Calculated properties

G0W0@ωB97X-D3(BJ)//ωB97X-D3(BJ) run on gaseous NiCpF, name: (cyclopentadienyl)fluoronickel (remark: not checked against measurements) finished: binding energy of occupied level 13 (counted from the highest, with levels of like energy grouped) = 14.0 eV, binding energy of occupied level 14 (counted from the highest, with levels of like energy grouped) = 14.6 eV, binding energy of occupied level 15 (counted from the highest, with levels of like energy grouped) = 14.6 eV, binding energy of occupied level 16 (counted from the highest, with levels of like energy grouped) = 14.7 eV, binding energy of occupied level 17 (counted from the highest, with levels of like energy grouped) = 14.9 eV, binding energy of occupied level 18 (counted from the highest, with levels of like energy grouped) = 18.4 eV
BEEF-vdW on rescaled rev-vdW-DF2 geometries run on F diffusion toward the bulk at the Mo/Si-terminated (110) face of MoSi2 in its tetragonal form, the most weakly bound atom of an adsorbed layer of 9.3 F atoms/nm² (5 per cell), with the others left on the surface, from its most stable site on the surface to that 2.15 to 4.3 Å deep (remark: not checked against measurements; metastable, as a structure with a displaced host atom lies lower; a lower route may have been missed; the saddle leads to a state with another adatom moved; not the effective barrier, as the route passes a lower minimum that would trap the atom) finished: energy of the saddle point relative to the starting site (without zero-point energy) = 4.77 eV
transition-state theory with Eckart tunneling on ωB97M-V//ωB97X-D3(BJ) run on ligand redistribution RhCl(PF3)2(g) + SiH2I2(g) → RhI(PF3)2(g) + SiH2ClI(g) (remark: not checked against measurements; overstated, as the saddle lies below the reactants) finished: log10 of the reaction probability per collision (100 °C, high-pressure limit) = 0.0, log10 of the reaction probability per collision (200 °C, high-pressure limit) = -0.7, log10 of the reaction probability per collision (300 °C, high-pressure limit) = -1.7, log10 of the reaction probability per collision (400 °C, high-pressure limit) = -2.4
hybrid DFT (HSE06) run on bixbyite In2O3, (Ga_In–V_In) defect complex, in its lowest form at each charge (remark: not checked against measurements) finished: relaxation volume (charge 0) = -5.4 Å³
r2SCAN ΔSCF on r2SCAN+rVV10 geometries run on bare θ-TaN(0001), ending in Ta, surface Ta atom (bonded to H and 3 N; level with the adsorbate-free surface's top heavy atom; one of 2 alike) beside reacted EtSH (split into C2H5 (on Ta), S (on Ta) and H (on Ta)), coverage 1.12 per nm² (remark: its lab check passed, but had no case like this; the surface is metastable, as it has a lower form; other products may be lower) finished: core-level Ta 4f7/2 binding-energy shift (relative to the substrate's own line) = -0.81 eV, initial-state part of the Ta 4f7/2 shift (relative to the substrate's own line) = -0.38 eV, final-state (screening) part of the Ta 4f7/2 shift (relative to the substrate's own line) = -0.43 eV
rev-vdW-DF2 run on β-Si3N4(10-10) covered with NH2 (4.5 nm⁻²) and NH (4.5 nm⁻²), band of the bend of NH bonded to Hf and Si (one mode per cell) at the reacting site after the step N-H* + HfCl4 → N-HfCl3* + HCl, 1.3 nm² cell (remark: not checked against measurements; the product may have lower forms) finished: infrared intensity (per cell, field normal to the surface) = 69 km/mol
HISS run on Si vacancy defect near the (111) Si/SiO2 interface, 1.5 Å into the Si from interface 2, at a site bonded to 4 Si (remark: one site in one model; shallow levels aren't counted; the defect moves or rebonds away from this site; includes a wider rearrangement of the stack; the carrier is trapped on other atoms nearby) finished: stable charge with the Fermi level at the VBM of Si = 1 e, stable charge with the Fermi level at the CBM of Si = -1 e
RPBE run on diffusion of the interstitial O along the (011) twin boundary in MnP-type NiSi (remark: not checked against measurements; some host atoms leave their sites in the lowest form) finished: migration barrier (along [100]) = 1.01 eV, migration barrier (along [01-1]) = 1.01 eV, migration barrier in the easiest direction minus the bulk's = 0.50 eV, migration barrier in the easiest direction minus the bulk's, plus the segregation energy = 0.07 eV
rev-vdW-DF2 run on migration of the F atom deeper into Cu at its (110) surface, 1.8 F atoms/nm², from its most stable site on the surface to that 2.15 to 4.3 Å deep (remark: not checked against measurements; has an imaginary mode, so a lower structure may lie near; a whole plane shifted sideways, so it may depend on the slab's size; the saddle leads to a state with a displaced host atom) finished: overall barrier (without zero-point energy) = 3.22 eV, zero-point correction to the barrier = -0.02 eV, rate prefactor (300 °C) = 2.6e+12 s⁻¹
DFT (r2SCAN) run on rhombohedral (R3m) InGaZnO4 in which 6.25% of the In is replaced by B ([B] = 7.7×10²⁰ cm⁻³), crystal with Ga and Zn in separate layers, periodic array of neutral dopants, at the undoped r2SCAN lattice, site symmetry 3m, no spin-orbit coupling (remark: not checked against measurements; another form is close in energy, and other methods may prefer it) finished: band velocity relative to the undoped band's (corrected for the array's band folding, conduction band, at the level that one electron per dopant would reach) = 0.97, spectral weight kept by the unfolded band (conduction band, at the level that one electron per dopant would reach) = 95 %, share of the band on B (conduction band, at the level that one electron per dopant would reach) = 0.4 %, share of the band on the replaced atom before doping (conduction band, at the level that one electron per dopant would reach) = 1.8 %
r2SCAN on HSE06 geometries run on cubic Y2O3 [Ia-3], (Zr_Y–H_i) defect complex, charge -1, spin 1/2, on the Y site with 6 O at a mean 2.28 Å, about C1 symmetry, nucleus: Zr with 6 O at 2.15 to 2.26 Å, part of the defect and with the most spin finished: net spin on the atom (in its Voronoi cell) = 0.412 electrons
r2SCAN+rVV10 run on Si(111) surface with each topmost Si atom capped by one CH3, surface C atom (bonded to 3 H, and to C of the adsorbate; 2.5 Å above the adsorbate-free surface's top heavy atom) beside reacted C2H4 (turned into C3H7 (with CH3 from the slab, on Si)), coverage 0.87 per nm² (remark: other products may be lower) finished: bond length C-H = 1.09 Å, bond length C-C (to the adsorbate) = 1.52 Å
ωB97M-V//ωB97X-D3(BJ) run on the gas-phase dissociative electron attachment e⁻ + SbH2(OtBu) → SbH2 + OtBu⁻ (remark: not checked against measurements) finished: thermochemical threshold energy at 0 K = 0.92 eV
rev-vdW-DF2 run on alpha-cristobalite SiO2 (101) surface carrying 4.9 × 10¹⁴ single silanols/cm², band of the twist of NH2 bonded to N and Ru (mixed with the bend of NH bonded to N and Ru; rock of NH2 bonded to N and Ru; one mode per cell) at the reacting site after the step O-Ru(EtCp)* + N2H4 → O-Ru(NHNH2)* + EtCpH (earlier: Ru(EtCp)(dmpd) binds at O-H and loses dmpd as Hdmpd; dmpd = 2,4-dimethylpentadienyl), 1.6 nm² cell (remark: not checked against measurements; the product may have lower forms) finished: infrared intensity (per cell, field normal to the surface) = 1.5 km/mol
HISS run on V_O + 2F defect close to the orthorhombic HfO2(100)/amorphous SiO2 interface, 0.7 Å into the orthorhombic HfO2 from interface 1 (remark: one site in one model; shallow levels aren't counted; includes a wider rearrangement of the stack) finished: stable charge with the Fermi level at the VBM of orthorhombic HfO2 = 2 e, stable charge with the Fermi level at the CBM of orthorhombic HfO2 = -2 e
r2SCAN+rVV10 run on single platinum adatom at the B-type step edge, with its triangular microfacet, on silver (111) (remark: the adatom is metastable, as it's lower once it enters or rearranges the surface) finished: distance to the nearest Ag atom (at the step's foot) = 2.63 Å, Bader charge (at the step's foot) = -0.49 e, magnitude of its Hirshfeld spin moment (at the step's foot) = 0.00 μB
B3LYP-D4/C-PCM run on first intermediate in the aqueous oxidation of the Si-H bond of Si(OH)-H on an edge of a ten-atom cage cut from silicon and capped with H, as on a (100) face (a cluster model of silicon) by H2O2 with HCl, 3 further explicit waters, etchant at 1 mol/L, its parts already together, multistep oxidation; at this point: adduct finished: Si-H distance (bond to the leaving group) = 1.474 Å
r2SCAN+rVV10 run on GaN:Mg,Ti (8.33 and 8.33 cat%, respectively), layered hexagonal structure with the layers fixed flat, clamped to the wurtzite phase's (0001) plane at 0% biaxial strain, one quasi-random Ga40Mg4Ti4N48 cell finished: effective coordination number of Ga = 3.1, mean bond length of Ga = 1.855 Å, effective coordination number of Mg = 3.4, mean bond length of Mg = 1.961 Å, effective coordination number of Ti = 3.6, mean bond length of Ti = 1.895 Å
binary-encounter-Bethe (BEB) theory on G0W0 levels//ωB97X-D3(BJ) run on gaseous Pb(OH)3, name: trihydroxolead (remark: not checked against measurements; too low, as an outer core shell is left out) finished: total electron-impact ionization cross section at 10 eV = 0.0191 Å², total electron-impact ionization cross section at 12 eV = 0.269 Å², total electron-impact ionization cross section at 15 eV = 1.41 Å², total electron-impact ionization cross section at 20 eV = 3.57 Å², total electron-impact ionization cross section at 30 eV = 6.62 Å², total electron-impact ionization cross section at 50 eV = 9.37 Å²
RPBE//r2SCAN+rVV10 run on initially bare GaN(10-10), after replacing 2 N by 3 O at 1.0 places per nm², 0.99 nm² cell finished: shift of the vacuum level from the unmodified surface (against the potential deep in the slab) = 0.48 eV
transition-state theory on rev-vdW-DF2//r2SCAN+rVV10 run on 2×1 reconstruction of the clean Ge(001) surface, reaction In (adatom) + Ge (top layer) → In (top layer) + Ge (adatom) (an adatom's exchange into the top layer), 2.56 nm² cell (remark: not checked against measurements; may be too high, as neighbouring dimers tilt alike at a saddle) finished: log10 of the rate constant of crossing the barrier in s⁻¹ (300 °C) = 3.7, log10 of the rate constant of crossing the barrier in s⁻¹ (400 °C) = 5.1, log10 of the rate constant of crossing the barrier in s⁻¹ (500 °C) = 6.1
optB88-vdW//rev-vdW-DF2 run on CH2OH(ad) on a Mo(110) slab preloaded with 2.3 C5H4Et groups per nm², 1.75 nm² cell (remark: the same calculation in rev-vdW-DF2 missed its lab check on clean surfaces) finished: formation energy (against CH4(g), H2O(g) and H2(g)) = 0.80 eV
DFT (r2SCAN) run on amorphous In-Ga-Zn oxide (In:Ga:Zn = 1:4:1), O atom (bonded to 1 In, 1 Ga and 1 Zn; 3.33 Å from the defect) at an O vacancy holding one H (charge +1; as H on metal; the missing O was bonded to 1 In and 2 Ga; nearest metals Ga at 2.1 Å, In at 2.5 Å, Ga at 2.6 Å, Ga at 3.2 Å and Ga at 3.4 Å) (remark: not checked against measurements; a learned potential made the glass; without the cell's charged background, about 0.2 eV higher per unit of positive charge; with the core hole its sign may differ) finished: initial-state O 1s binding-energy shift (relative to its element's mean in the defect-free film) = -0.36 eV, initial-state O 1s binding-energy shift (relative to the same atom without the defect) = 0.07 eV
optB88-vdW//rev-vdW-DF2 run on NH2NH adsorbed on Ir(211) precovered with 1.6 acac per nm², 1.82 nm² cell, acac: acetylacetonate (remark: the same calculation in rev-vdW-DF2 missed its lab check on clean surfaces; the layer rearranges into a higher form than its reference, and a lower one may exist; the layer has a lower arrangement that the search missed; the search may have missed a lower arrangement of the layer; the clean surface's cell may differ in width) finished: change in adsorption energy from the clean surface (positive if weaker) = 0.07 eV
PBEsol on r2SCAN geometries run on sodium in place of an tantalum atom in amorphous Ta4N, mean over sites (remark: not checked against measurements; a learned potential made the glass; only 1 site gave a value; sites were chosen for an easy hop of the host's atom) finished: binding energy to a neighbouring Ta vacancy (positive if they attract) = -0.14 eV, barrier to hop into a neighbouring Ta vacancy = 0.20 eV, activation energy of the vacancy hop relative to Ta's own (barrier difference less binding) = -1.13 eV
DFT (r2SCAN) run on gallium zinc oxide (amorphous, 2 Ga per 1 Zn), O atom (bonded to 2 Ga and 1 Zn; 3.63 Å from the defect) at an O vacancy holding two H (charge +2; as one H on metal and a hydroxyl; the missing O was bonded to 2 Ga and 1 Zn; nearest metals Ga at 1.7 Å, Zn at 2.0 Å, Ga at 2.5 Å, Zn at 2.9 Å and Ga at 3.1 Å) (remark: not checked against measurements; a learned potential made the glass; includes a lasting rearrangement of the glass; without the cell's charged background, about 0.2 eV higher per unit of positive charge; with the core hole its sign may differ) finished: initial-state O 1s binding-energy shift (relative to its element's mean in the defect-free film) = 0.30 eV, initial-state O 1s binding-energy shift (relative to the same atom without the defect) = -0.21 eV
DFT (r2SCAN) run on amorphous InGaZnO_x (In/Ga/Zn molar ratio 1/2/1), O atom (bonded to 1 In, 2 Ga and 1 Zn; 3.93 Å from the defect) at interstitial H (charge +1; as a hydroxyl; nearest metals Ga at 2.4 Å, Ga at 2.5 Å, Zn at 2.9 Å, In at 3.1 Å and Ga at 3.2 Å) (remark: such values missed their lab check; a learned potential made the glass) finished: quadrupole coupling C_Q of ¹⁷O = -2.11 MHz, field-gradient asymmetry η = 0.43
PBEsol on HSE06 geometries run on Al2O3 on a 4H-SiC(0001) substrate, interstitial H (charge +1; 4.6 Å into the 4H-SiC from the interface at the Si face (0001) of 4H-SiC; nearest its centre are H at 0.0 Å, C at 1.1 Å and Si at 1.8 Å) in a stack (remark: atoms' shifts narrowly missed their lab check; one small model of the interface) finished: initial-state Si 2p binding-energy shift caused by the defect (one atom 2.9 Å from the defect's centre) = 0.36 eV, initial-state Si 2p binding-energy shift caused by the defect (one atom 3.0 Å from the defect's centre) = 0.80 eV, initial-state C 1s binding-energy shift caused by the defect (mean over 2 atoms 3.1 Å from the defect's centre) = 0.54 eV, initial-state C 1s binding-energy shift caused by the defect (mean over 2 atoms 3.3 Å from the defect's centre) = 0.40 eV, initial-state Si 2p binding-energy shift caused by the defect (one atom 3.4 Å from the defect's centre) = 0.40 eV
rev-vdW-DF2 run on AlH2(N(CH3)2) adsorbed on Al-terminated NiAl(100) (remark: this method missed its lab check) finished: adsorption energy (negative if bound) = -3.09 eV, formation energy (against Al(s), CH4(g), NH3(g) and H2(g)) = -0.72 eV
DFT (r2SCAN) run on 3C-SiC [F-43m], Mn_i defect, charge +1 finished: distance from Mn to Si (the 4 nearest Si) = 2.07 Å, stretching force constant between Mn and Si (the 4 nearest Si) = 15.8 eV/Å², distance from Mn to C (the 6 nearest C) = 2.18 Å, stretching force constant between Mn and C (the 6 nearest C) = 5.6 eV/Å²
hybrid DFT (HSE06) run on Si vacancy near the nitrided SiO2/4H-SiC interfaces on both polar faces, 6.4 Å into the 4H-SiC from interface 2, the C face, (000-1), of 4H-SiC against nitrided SiO2, at a site bonded to 4 C (remark: one site in one model; this method missed its lab check) finished: vertical level above valence band of 4H-SiC (charge -2 to -3) = 3.06 eV, relaxation energy after the vertical transition (charge -2 to -3) = 0.35 eV, vertical level above valence band of 4H-SiC (charge -3 to -2) = 2.37 eV, relaxation energy after the vertical transition (charge -3 to -2) = 0.34 eV, mass-weighted displacement ΔQ between the charge states (-2/-3) = 0.9 amu^½ Å
DFT (r2SCAN) run on amorphous Ga-Zn oxide (Ga:Zn = 1:2), Ga atom (bonded to 4 O; 2.86 Å from the defect) at an O vacancy holding one H (charge -1; as H on metal; the missing O was bonded to 1 Ga and 2 Zn; nearest metals Zn at 1.5 Å, Ga at 1.6 Å, Zn at 1.9 Å, Ga at 3.2 Å and Zn at 3.2 Å) (remark: such values missed their lab check; a learned potential made the glass; metals trap two of the electrons, and in HSE06 such forms are almost never as stable as charge +1) finished: quadrupole coupling C_Q of ⁷¹Ga = 7.9 MHz, field-gradient asymmetry η = 0.72